Calculated properties

According to r2SCAN on HSE06 geometries, a C substitutional complexed with a Bi substitutional in diamond cubic silicon (charge 0, spin 1/2, about C3v symmetry, nucleus: Bi with 1 C at 2.60 Å and 3 Si at 2.65 Å, part of the defect, 2.6 Å from the atom with the most spin) has a site spin magnetisation (Voronoi-cell integration) of 0.064 electrons. At the r2SCAN ΔSCF level, the O atom (of those within 4 Å) whose 1s level changes most at an O vacancy (charge +2) in amorphous In-Ga-Zn oxide (In:Ga:Zn = 1:4:1) (remark: not checked against measurements; a learned potential made the glass; without the cell's charged background, about 0.2 eV higher per unit of positive charge; most sites include a lasting rearrangement of the glass) shows an O 1s XPS binding-energy shift from the element's mean in the defect-free film (34-site average) of 0.27 eV, a minimum ΔEB(O 1s) over 34 sites, referenced to the mean for O in the defect-free film of -0.64 eV, a highest O 1s core-level shift among 34 sites, relative to the mean O 1s binding energy of the defect-free film of 1.24 eV, a ΔEB(O 1s) averaged over the 4 sites with a first coordination shell of 2 Ga and 1 Zn, measured from the mean O value in the film without defects of 0.53 eV, a ΔEB(O 1s) relative to the O average in the defect-free film (mean of the 11 sites coordinated to 3 Ga) of 0.45 eV and a ΔEB(O 1s) averaged over the 3 sites with a first coordination shell of 1 Ga and 2 Zn, measured from the mean O value in the film without defects of -0.12 eV. At the harmonic free energies on optB88-vdW//rev-vdW-DF2 level, an adlayer of AlF on Rh(100) (1.16 nm² cell) (remark: not checked against measurements; rough, and ignores reactions; a lower bound, as no denser layer was counted) shows an equilibrium coverage at 200 °C and 10 Pa AlF of 13.8 per nm², an equilibrium coverage at 300 °C and 10 Pa AlF of 13.8 per nm² and an equilibrium coverage at 400 °C and 10 Pa AlF of 13.8 per nm². At the rev-vdW-DF2 level, Al(N(CH3)2)2(Me-amd) adsorbed on Al/Ru-terminated RuAl(110) (Me-amd: N,N'-dimethylacetamidinate) shows a length of the longest C-H bond within the adsorbed species of 1.17 Å and an adsorbate C–C bond length of 1.51 Å.